Formula & Theory & Result \\
\hline
the insertion of N(NH2) into H3Si-SiH3 & r2SCAN (PySCF) & insertion barrier -8.44 kJ/mol; reaction energy -280.81 kJ/mol; singlet-triplet gap of the attacker 33.61 kJ/mol \\
insertion reaction of SiH(SiH$_3$) with the H$_3$C–SiH$_3$ σ bond & OrbMol (a learned potential, on PBE0 structures) & insertion barrier 29.58 kJ/mol; reaction energy -214.95 kJ/mol; singlet-triplet gap of the attacker 70.91 kJ/mol \\
the insertion of SiHCl into H3Si-F & OrbMol (a learned potential, on PBE0 structures) & insertion barrier 24.65 kJ/mol; reaction energy -183.12 kJ/mol \\
insertion reaction of Ga(CH$_3$) with the H$_3$Si–GeH$_3$ σ bond & MP2 (Psi4) & insertion barrier 81.56 kJ/mol; reaction energy -92.76 kJ/mol; singlet-triplet gap of the attacker 218.31 kJ/mol \\
insertion reaction of Al(OH) with the H$_3$Si–SiH$_3$ σ bond & ωB97M-V (Psi4) & insertion barrier 151.60 kJ/mol; reaction energy -48.30 kJ/mol; singlet-triplet gap of the attacker 329.43 kJ/mol \\
the insertion of Al(SH) into H3Si-SnH3 & OrbMol (a learned potential, on PBE0 structures) & insertion barrier 83.42 kJ/mol; reaction energy -38.32 kJ/mol; singlet-triplet gap of the attacker 131.48 kJ/mol \\
the insertion of CF(OH) into H3Si-SiH3 & ωB97M-V (PySCF, basis: jun-cc-pV(Q+d)Z) & insertion barrier 66.54 kJ/mol; reaction energy -161.23 kJ/mol; singlet-triplet gap of the attacker 250.52 kJ/mol \\
insertion reaction of AlF with the H$_3$Si–SnH$_3$ σ bond & OrbMol (a learned potential, on PBE0 structures) & insertion barrier 110.87 kJ/mol; reaction energy 7.86 kJ/mol; singlet-triplet gap of the attacker 70.23 kJ/mol \\